According to DFT (PBE), neutral V_Ge in Hf2Ge (I4/mcm) ((001)-oriented, in-plane biaxial strain of -2%, supercell size 24 atoms) has an average outward relaxation of the first-neighbor shell around the defect of -0.029 Å and a largest host-atom relaxation distance of 0.045 Å.

At the DFT-LDA level, the (010) face of Sc2AlIn3N6 (C2/m) (t_film = 9.5 Å) shows an ionization potential (IP) of 4.33 eV.